Calculated properties

## Li₂ZnTi₂₁Se₄₂I (R3, no. 146)
r²SCAN+rVV10 results
theoretical density: 4.37 g/cm^3
energy above the convex hull of competing phases: 34 meV/atom
cohesion energy: 4.60 eV atom⁻¹
density of states at the Fermi level: 0.35 per eV per atom

## HfZr₂TiFe₆Al₂ (P3m1, no. 156)
DFT (r2SCAN) results
theoretical density: 7.48 g/cm^3
energy above the convex hull of competing phases: 11 meV/atom
cohesion energy: 5.11 eV atom⁻¹
density of states at the Fermi level: 0.53 per eV per atom

## SmFe₂Si₂ (I4/mmm, no. 139), NSP calculation
DFT (r2SCAN) results
theoretical density: 6.95 g/cm^3
density of states at the Fermi level: 0.64 per eV per atom

## NaSc₂ZrO₂N₂ (R3̄m, no. 166), NSP calculation
DFT (r2SCAN) results
theoretical density: 4.68 g/cm^3
cohesion energy: 6.35 eV atom⁻¹
density of states at the Fermi level: 0.12 per eV per atom